Calculated properties

Pd₈Cu (I4/mmm)
functional: PET-OMat-S (machine-learned potential)
volume per atom: 15.0 Å³ per atom